Simulation summary

Task: estimate the HSE06 result for CuTa$_{2}$O$_{6}$ (copper(II) tantalate) in P$\bar{1}$ (remark: not the ground state).
Answer: largest atomic spin magnetic moment 0.779 Bohr magnetons

Q: What does r2SCAN give for a platinum dopant on a niobium site in ferroelectric lithium niobate (1 in every 8 substituted)?
A: The substitutional energy is 9.81 eV.

Task: estimate the PET-OMAD-S (machine-learned potential) result for a neutral Ru interstitial in Y6RuSb2 in P-62m (27-atom cell, from the pure elements).
Answer: E$_{f}$ 0.85 eV

Task: estimate the PBEsol result for a gallium dopant on a cadmium site in Cs$_{2}$CdI$_{4}$ (cesium tetraiodocadmate) in P2$_{1}$/m (1 in every 4 substituted).
Answer: computed largest eigenvalue gap in the neighborhood of the Fermi level 1.544 eV and computed energy separation between the highest filled and lowest empty states 0.196 eV